Computed values

[PBE] LiHgC12 [P6/mmm, No. 191], constrained to the LiZnC12 lattice (remark: doubtful: it relaxed to a cell whose proportions differ from the given one's by over 8%): N(E) within ~0.4 eV of EF = 0.134 states/eV per atom
[PBE] Ta2NbN3 [Imm2, No. 44], under uniaxial strain of -0.75% in the [010] direction: N(E) within ~0.4 eV of EF = 0.083 states/eV per atom
[rSCAN] TiV4Si3 [I4/mcm, No. 140], ε_biax = +2.4% in the (001) plane (remark: doubtful: the average over energy may be far from the value at the Fermi level itself, and can even change the other way): N(E) within ~0.4 eV of EF = 0.742 states/eV per atom
[PBE] Ta2Mo4CN5 [P3m1], +2% biaxial strain in the (0001) plane, other dimensions held: N(E) within ~0.4 eV of EF = 0.420 states/eV per atom, strain energy Es = 18.21 meV per atom, avg. in-plane stress (+ = tension) = 13.58 GPa
[rVV10] VSnTe4 [P2/m, No. 10], shear strain of +2.25% between the [100] and [010] directions: N(E) within ~0.4 eV of EF = 0.740 states/eV per atom, maximum spin magnetic moment on a single atom = 1.210 μB, strain energy Es = 0.386 meV per atom, shear stress = 0.177 GPa
[r2SCAN] TaNb3O8 [P2/m]: N(E) within ~0.4 eV of EF = 0.405 states/eV per atom
[PBEsol] TiMn2 [P63/mmc, No. 194]: N(E) within ~0.4 eV of EF = 1.281 states/eV per atom
[vdW-DF-C09] Ru2RhCo [Pmm2]: N(E) within ~0.4 eV of EF = 1.209 states/eV per atom, maximum spin magnetic moment on a single atom = 1.021 μB
[PBE+D3(BJ)] NbW2MoSe8 [P3m1, No. 156], ε_biax = -3.6% in the (0001) plane: N(E) within ~0.4 eV of EF = 0.265 states/eV per atom, strain energy Es = 38.60 meV per atom, avg. in-plane stress (+ = tension) = -8.784 GPa
[PBE] HfTi3Si4 [Pmc21, No. 26]: N(E) within ~0.4 eV of EF = 0.405 states/eV per atom, energy relative to the ordered P21/m structure = 3.266 meV per atom
[r2SCAN] PtNi7Ge7Si [Cm, No. 8], (001) biaxial strain, ε∥ = +1.6%, ε⊥ = 0: N(E) within ~0.4 eV of EF = 0.321 states/eV per atom, strain energy Es = 6.748 meV per atom, avg. in-plane stress (+ = tension) = 4.586 GPa
[LDA] Ge3Si5C4 [Pm, No. 6], at a pressure of 5 GPa: N(E) within ~0.4 eV of EF = 0.169 states/eV per atom